cubic CsSnI₃ (Pm3̄m, #221); r2SCAN+rVV10; DOS effective mass md* of the conduction band 0.67 m_e; CB effective density of states at 300 K 1.4e+19 cm⁻³; splitting between the lowest and second-lowest conduction bands 0.00 eV; hole effective mass mh* 0.037 m_e; mh* (DOS) 0.031 m_e; NV (300 K) 1.3e+17 cm⁻³
Ba₁₁W₄O₂₃ (P1, #1); r²SCAN; DOS effective mass md* of the conduction band 3.2 m_e; CB effective density of states at 300 K 1.4e+20 cm⁻³; splitting between the lowest and second-lowest conduction bands 0.02 eV; hole effective mass mh* 26 m_e; mh* (DOS) 13 m_e; NV (300 K) 1.2e+21 cm⁻³
C₁₃H₉MnNO₅ (Imma, #74); r2SCAN+rVV10; DOS effective mass md* of the conduction band 6.6 m_e; CB effective density of states at 300 K 4.2e+20 cm⁻³; energy of the next same-spin conduction band above the lowest conduction band 0.04 eV; mh* (DOS) 22 m_e; NV (300 K) 2.6e+21 cm⁻³; separation of the two highest valence bands in the VBM spin channel 0.14 eV
K₃In(AsO₄)₂ (C2/m, #12); r²SCAN; DOS effective mass md* of the conduction band 0.48 m_e; CB effective density of states at 300 K 8.3e+18 cm⁻³; splitting between the lowest and second-lowest conduction bands 2.12 eV; hole effective mass mh* 2.6 m_e; mh* (DOS) 3.3 m_e; NV (300 K) 1.5e+20 cm⁻³